DFT results

[r²SCAN] V-Mo compound VMo4 (R-3m): ε_2 at 0.5 eV excluding the intraband (Drude) term = 50, ε_2 at 0.75 eV excluding the intraband (Drude) term = 27, ε_2 at 1 eV excluding the intraband (Drude) term = 35, ε_2 at 1.25 eV excluding the intraband (Drude) term = 39, ε_2 at 1.5 eV excluding the intraband (Drude) term = 35, ε_2 at 2 eV excluding the intraband (Drude) term = 29
[r²SCAN] Y-Au-Zn-Al compound Y2Au3ZnAl4 (P-4m2): ε_2 at 0.5 eV excluding the intraband (Drude) term = 55, ε_2 at 0.75 eV excluding the intraband (Drude) term = 32, ε_2 at 1 eV excluding the intraband (Drude) term = 22, ε_2 at 1.25 eV excluding the intraband (Drude) term = 20, ε_2 at 1.5 eV excluding the intraband (Drude) term = 18, ε_2 at 2 eV excluding the intraband (Drude) term = 8.8
[r²SCAN] SrMg2Ag2Sn2 (R-3m): ε_2 at 0.5 eV excluding the intraband (Drude) term = 5.0, ε_2 at 0.75 eV excluding the intraband (Drude) term = 2.8, ε_2 at 1 eV excluding the intraband (Drude) term = 5.7, ε_2 at 1.25 eV excluding the intraband (Drude) term = 8.2, ε_2 at 1.5 eV excluding the intraband (Drude) term = 14, ε_2 at 2 eV excluding the intraband (Drude) term = 20
[r²SCAN] palladium rhodium titanium selenide PdRhTiSe4 (Cm): ε_2 at 3 eV excluding the intraband (Drude) term = 10, ε_2 at 5 eV excluding the intraband (Drude) term = 6.1
[r²SCAN] Ru-Ti-Ga compound Ru2TiGa (P4/mmm): ε_2 at 3 eV excluding the intraband (Drude) term = 25, ε_2 at 5 eV excluding the intraband (Drude) term = 11
[r²SCAN] calcium indium silicide Ca4InSi (C2/c): ε_2 at 3 eV excluding the intraband (Drude) term = 6.1, ε_2 at 5 eV excluding the intraband (Drude) term = 4.4
[r²SCAN] calcium iridium arsenide CaIr4As12 (Im-3): ε_2 at 3 eV excluding the intraband (Drude) term = 19, ε_2 at 5 eV excluding the intraband (Drude) term = 14
[r²SCAN] Ti-Rh-Zn compound Ti3Rh2Zn (P4/mmm): ε_2 at 0.5 eV excluding the intraband (Drude) term = 68, ε_2 at 0.75 eV excluding the intraband (Drude) term = 49, ε_2 at 1 eV excluding the intraband (Drude) term = 36, ε_2 at 1.25 eV excluding the intraband (Drude) term = 26, ε_2 at 1.5 eV excluding the intraband (Drude) term = 24, ε_2 at 2 eV excluding the intraband (Drude) term = 16
[r²SCAN] Pd-Cu-Al compound PdCu3Al4 (P4/mmm): ε_2 at 3 eV excluding the intraband (Drude) term = 13, ε_2 at 5 eV excluding the intraband (Drude) term = 5.5
[r²SCAN] Ta4InGeC2 (P-6m2): ε_2 at 0.5 eV excluding the intraband (Drude) term = 50, ε_2 at 0.75 eV excluding the intraband (Drude) term = 40, ε_2 at 1 eV excluding the intraband (Drude) term = 40, ε_2 at 1.25 eV excluding the intraband (Drude) term = 32, ε_2 at 1.5 eV excluding the intraband (Drude) term = 25, ε_2 at 2 eV excluding the intraband (Drude) term = 17
[r²SCAN] CaMgNi (P-62m): ε_2 at 0.5 eV excluding the intraband (Drude) term = 75, ε_2 at 0.75 eV excluding the intraband (Drude) term = 49, ε_2 at 1 eV excluding the intraband (Drude) term = 46, ε_2 at 1.25 eV excluding the intraband (Drude) term = 31, ε_2 at 1.5 eV excluding the intraband (Drude) term = 23, ε_2 at 2 eV excluding the intraband (Drude) term = 17
[r²SCAN] La-Rh-Pt compound LaRh3Pt2 (P6/mmm): ε_2 at 3 eV excluding the intraband (Drude) term = 15, ε_2 at 5 eV excluding the intraband (Drude) term = 8.7